With derived from HSE06, and from the study of doping limits (r²SCAN, against HSE06's band edges), we obtain for orthorhombic Mg4TiN4 (Cmcm, orthorhombic) a separation of the n-type and p-type Fermi-level pinning energies of 1.39 eV. With derived from HSE06, and from the study of doping limits (r²SCAN+rVV10, against HSE06's band edges), we obtain for luzonite Ga3AlAs4 a separation of the n-type and p-type Fermi-level pinning energies of 2.48 eV. With derived from HSE06, and from the study of doping limits (r²SCAN, against HSE06's band edges), we obtain for spinel Y2MgS4 a separation of the n-type and p-type Fermi-level pinning energies of 2.67 eV. With derived from HSE06, and from the study of doping limits (r²SCAN, against HSE06's band edges), we obtain for tetragonal CuHg2GaTe4 (I-42m, tetragonal) a separation of the n-type and p-type Fermi-level pinning energies of 0.53 eV. Calculations on Sc3MoN4 (I-43m) with derived from HSE06, and from the study of doping limits (r²SCAN, against HSE06's band edges) yield a separation of the n-type and p-type Fermi-level pinning energies of 1.21 eV. With derived from HSE06, and from the study of doping limits (r²SCAN, against HSE06's band edges), we obtain for monoclinic DyTiO3Cl (C2/m, monoclinic) a separation of the n-type and p-type Fermi-level pinning energies of 3.55 eV. With derived from HSE06, and from the study of doping limits (r²SCAN+rVV10, against HSE06's band edges), we obtain for tetragonal Mg2TeS (I-42d, tetragonal) a separation of the n-type and p-type Fermi-level pinning energies of 3.40 eV. Calculations on cubic ZrAuIn (F-43m, cubic) with derived from HSE06, and from the study of doping limits (r²SCAN+rVV10, against HSE06's band edges) yield a separation of the n-type and p-type Fermi-level pinning energies of 1.67 eV. With derived from HSE06, and from the study of doping limits (r²SCAN, against HSE06's band edges), we obtain for orthorhombic Sc2S3 (scandium sesquisulfide) (Fddd, orthorhombic) a separation of the n-type and p-type Fermi-level pinning energies of 2.05 eV. Calculations on monoclinic Hg2CdSe3 (Cc, monoclinic) with derived from HSE06, and from the study of doping limits (r²SCAN+rVV10, against HSE06's band edges) yield a separation of the n-type and p-type Fermi-level pinning energies of 1.27 eV. Calculations on stannite-type copper magnesium tin selenide with derived from HSE06, and from the study of doping limits (r²SCAN+rVV10, against HSE06's band edges) yield a separation of the n-type and p-type Fermi-level pinning energies of 0.50 eV. Calculations on monoclinic In2Si2O7 (indium disilicate) (C2/m, monoclinic) with derived from HSE06, and from the study of doping limits (r²SCAN, against HSE06's band edges) yield a separation of the n-type and p-type Fermi-level pinning energies of 4.01 eV. With derived from HSE06, and from the study of doping limits (r²SCAN, against HSE06's band edges), we obtain for tetragonal Sr2InTaO6 (I4/m, tetragonal) a separation of the n-type and p-type Fermi-level pinning energies of 2.37 eV. With derived from HSE06, and from the study of doping limits (r²SCAN+rVV10, against HSE06's band edges), we obtain for cubic Hg3BeSe4 (P-43m, cubic) a separation of the n-type and p-type Fermi-level pinning energies of 1.27 eV. With derived from HSE06, and from the study of doping limits (r²SCAN, against HSE06's band edges), we obtain for AuScO2 (P63/mmc) a separation of the n-type and p-type Fermi-level pinning energies of 2.46 eV. With derived from HSE06, and from the study of doping limits (r²SCAN, against HSE06's band edges), we obtain for Sc2Ge2O7 (Fd-3m) a separation of the n-type and p-type Fermi-level pinning energies of 2.39 eV.